Q: What does r2SCAN give for an O atom (bonded to 3 Ga at 1.83 to 1.93 Å) (the lower in coupling of 2 such) in Ga₂O₃ in the amorphous state (pristine structure from quench run 2) (remark: such values missed their lab check; a learned potential made the glass)?
A: The quadrupole coupling C_Q of ¹⁷O is 5.94 MHz and the field-gradient asymmetry η is 0.44.